Computed values

Q: What does rev-vdW-DF2 give for the reaction Sc(Me-amd)2* + H* → Sc(Me-amd)* + HMe-amd* on Sc/Si-terminated ScSi(010) (axes c < a < b) (HMe-amd: N,N'-dimethylacetamidine, Me-amd: N,N'-dimethylacetamidinate) (remark: the saddle is only one stage's, and another may be higher; DFT didn't follow the whole path)?
A: The Sc–N distance in the transition state, breaking bond is 3.18 Å, the forming N-H bond distance at the TS is 1.04 Å, the magnitude of the TS imaginary frequency with the slab atoms held fixed is 39 cm-1, the Bader charge on the adsorbate in the transition state (net) is -0.88 e and the zero-point energy correction to the forward activation energy is 0.12 eV.